Formula  Case  Functional  Remark  Transition level below conduction band (+2/0, between each charge's most stable site) [eV]
O-vacancy defect in amorphous InGaZnO<sub>4</sub>  S2 (168-atom structural model)  DD-PBE0  a learned potential made the glass; not checked against measurements  0.13